Calculated properties

* Zn₄Mg₃O₇ (space group R3m, #160), R3m ordered phase, 29% dissimilar pairs: PBE+D3 harmonic average of the effective mass of holes over crystal directions 0.883 m₀
* TiMg₂GeO₆ (space group R3, #146), P = 15 GPa: DFT-PBE harmonic average of the effective mass of holes over crystal directions 1.508 m₀
* InNa₅Se₂S₂ (space group P2₁, #4), -1% strain applied along the [001] axis: DFT-PBEsol harmonic average of the effective mass of holes over crystal directions 0.560 m₀, total energy per atom referenced to zero strain 0.171 meV per atom, uniaxial stress (tension positive) -0.204 GPa
* monoclinic ZrO₂ (space group P2₁/c, #14), (001) plane strained biaxially by -3%: DFT-PBE (remark: doubtful) harmonic average of the effective mass of holes over crystal directions 2.148 m₀
* W₄Se₃Te₅ (space group P3m1, #156), (0001) plane strained biaxially by +1.6%, remaining dimensions unchanged: rev-vdW-DF2 harmonic average of the effective mass of holes over crystal directions 1.286 m₀, total energy per atom referenced to zero strain 6.468 meV per atom, mean biaxial stress (tension positive) 2.734 GPa
* WMoSe4, sheet, +1% biaxial strain in its plane: GFN1-xTB (tight binding) harmonic average of the effective mass of holes over crystal directions 0.949 m₀, total energy per atom referenced to zero strain 2.108 meV per atom, average in-plane stress σ_2D (+ tensile, − compressive) 1.042 N/m
* h-BN (space group P63/mmc), +2% biaxial strain in the (0001) plane: rev-vdW-DF2 (remark: doubtful) harmonic average of the effective mass of holes over crystal directions 1.198 m₀
* Bi₂Sb₂S₃Te₃ (space group Cm, #8), (010) plane strained biaxially by -1%: DFT (LDA) (remark: doubtful: the gap is so narrow that the bands may be inverted) harmonic average of the effective mass of holes over crystal directions 0.128 m₀
* HfSi₃O₈ (space group P3, #143): RPBE harmonic average of the effective mass of holes over crystal directions 1.520 m₀
* SrPbSi2O6 (space group P4/mmm): DFT-r2SCAN harmonic average of the effective mass of holes over crystal directions 0.694 m₀
* NaLi3H8N4 (space group C2): DFT-r2SCAN harmonic average of the effective mass of holes over crystal directions 2.884 m₀
* cubic BaCl₂ (space group Fm3̄m, #225): DFT-PBE harmonic average of the effective mass of holes over crystal directions 1.265 m₀
* ZnScInO₄ (space group R3m, #160): DFT-PBEsol harmonic average of the effective mass of holes over crystal directions 1.915 m₀
* ZrHfBa₂O₆ (space group Fm3̄m, #225), +1.5% strain applied along the [110] axis: DFT-PBE (remark: doubtful) harmonic average of the effective mass of holes over crystal directions 1.216 m₀
* WMoSTe2Se (space group Pmn21), +3.6% biaxial strain in the (010) plane: PBE+D3(BJ) (remark: doubtful: the gap is so narrow that the bands may be inverted) harmonic average of the effective mass of holes over crystal directions 0.850 m₀
* ScInN2 (space group C2/m): WC (remark: doubtful) harmonic average of the effective mass of holes over crystal directions 0.705 m₀
* NbYO₄ (space group Pmc2₁, #26): DFT-PBE harmonic average of the effective mass of holes over crystal directions 2.325 m₀
* Ga2AlSbAs2 (space group Cm), +1% biaxial strain in the (001) plane: DFT-PBEsol harmonic average of the effective mass of holes over crystal directions 0.095 m₀, total energy per atom referenced to zero strain 1.712 meV per atom, mean biaxial stress (tension positive) 1.140 GPa
* CdMg₃O₄ (space group Cm, #8): DFT-PBEsol harmonic average of the effective mass of holes over crystal directions 2.253 m₀
* ZrHfO₄ (space group I4₁/a, #88), +1.5% strain applied along the [001] axis: DFT-PBE (remark: doubtful) harmonic average of the effective mass of holes over crystal directions 1.317 m₀
* SnGeSi₂O₈ (space group C2, #5), +1.6% strain applied along the [100] axis: DFT-PBEsol harmonic average of the effective mass of holes over crystal directions 3.391 m₀, total energy per atom referenced to zero strain 0.135 meV per atom, uniaxial stress (tension positive) 0.453 GPa
* Sc3In2AlN6 (space group P3m1), +1.5% biaxial strain in the (0001) plane: DFT-PBEsol harmonic average of the effective mass of holes over crystal directions 0.585 m₀, total energy per atom referenced to zero strain 6.938 meV per atom, mean biaxial stress (tension positive) 6.692 GPa
* B₂NP (space group P6̄m2, #187), P = 2 GPa: BLYP+D3(BJ) harmonic average of the effective mass of holes over crystal directions 0.122 m₀
* TaSbO5 (space group I4mm): PW91 (remark: doubtful) harmonic average of the effective mass of holes over crystal directions 1.478 m₀
* LaMg₄NaSb₄ (space group P2/m, #10): DFT (LDA) harmonic average of the effective mass of holes over crystal directions 0.249 m₀
* ScF₃ (space group Pm3̄m, #221): DFT (LDA) (remark: doubtful) harmonic average of the effective mass of holes over crystal directions 3.281 m₀
* Ge3Si3N8 (space group C2), -3% biaxial strain in the (001) plane: DFT-PBEsol (remark: doubtful) harmonic average of the effective mass of holes over crystal directions 1.237 m₀
* GeSi₂N₄ (space group P2₁/m, #11): DFT-r2SCAN harmonic average of the effective mass of holes over crystal directions 1.127 m₀
* W₃MoSe₈, sheet, at the lattice parameters of MoW₃S₈: DFT-PBEsol harmonic average of the effective mass of holes over crystal directions 0.570 m₀
* Al3P2As (space group Imm2), on the lattice of Ga3P2As: r²SCAN+D3(BJ) harmonic average of the effective mass of holes over crystal directions 0.365 m₀
* AuNa₅O₂S (space group P4/mmm, #123), (001) plane strained biaxially by -2.4%: DFT-PBE harmonic average of the effective mass of holes over crystal directions 1.504 m₀, total energy per atom referenced to zero strain 5.618 meV per atom, mean biaxial stress (tension positive) -1.822 GPa
* SnGeS₂ (space group P1, #1): rev-vdW-DF2 harmonic average of the effective mass of holes over crystal directions 0.408 m₀, relative energy E_rel (reference: Pmn21 ordering) -3.354 meV per atom